DFT results

A Ga atom (neighbours O at 1.80, 1.81, 1.83 and 1.93 Å; nearest metal Ga at 2.85 Å; 1.8 Å from the defect) at an O vacancy (charge +2; the missing O was bonded to 2 Ga and 1 Zn; nearest metals Ga at 1.8 Å, Zn at 2.0 Å, Ga at 2.1 Å, Ga at 3.3 Å and Ga at 3.7 Å) in amorphous InGaZnO4 with a low mass density of 5.53 g cm⁻³ was studied in HSE06 on r2SCAN geometries (remark: such values missed their lab check; a learned potential made the glass), where its gallium-71 quadrupolar coupling C_Q equals 24.1 MHz and its electric field gradient asymmetry parameter equals 0.57.